| formula | case | theory | remark | density of states at the Fermi level in cation plane 13 [per eV per cation] | density of states at the Fermi level in cation plane 14 [per eV per cation] | density of states at the Fermi level in cation plane 15 [per eV per cation] | density of states at the Fermi level in cation plane 16 [per eV per cation] |
|---|---|---|---|---|---|---|---|
| a shorted capacitor of tetragonal (P4mm) PbZr0.5Ti0.5O3 (001) between Cr(001) electrodes | 16 cation planes thick, ending in (Zr,Ti)O2 below and PbO above, ordered alloy, bcc Cr strained to fit the film, abrupt single-domain model, polarized away from the top interface, planes counted from the interface that the polarization points away from | r2SCAN+rVV10 | not checked against measurements | 0.0073 | 0.14 | 0.075 | 0.35 |